First-principles data

Mn₇F₁₆ (C2/m)
functional: r2SCAN+U
band strength A of the most intense infrared absorption: 713 km/mol per formula unit
summed intensity of all IR-active modes per unit volume: 20.32 km/mol per Å³
IR intensity ratio I_max/ΣI: 11 %
ω_max(Γ) without LO-TO splitting: 610 cm-1

CuMnVO4 (Cmcm)
functional: DFT (r2SCAN)
band strength A of the most intense infrared absorption: 1374 km/mol per formula unit
summed intensity of all IR-active modes per unit volume: 62.06 km/mol per Å³
IR intensity ratio I_max/ΣI: 28 %
ω_max(Γ) without LO-TO splitting: 810 cm-1

Ba₄Fe₂S₄I₅ (I4/m)
functional: DFT (r2SCAN)
band strength A of the most intense infrared absorption: 486 km/mol per formula unit
summed intensity of all IR-active modes per unit volume: 4.09 km/mol per Å³
IR intensity ratio I_max/ΣI: 24 %
ω_max(Γ) without LO-TO splitting: 393 cm-1

inverse trirutile Cr₂TeO₆
functional: DFT (r2SCAN)
band strength A of the most intense infrared absorption: 2499 km/mol per formula unit
summed intensity of all IR-active modes per unit volume: 78.45 km/mol per Å³
IR intensity ratio I_max/ΣI: 34 %
ω_max(Γ) without LO-TO splitting: 779 cm-1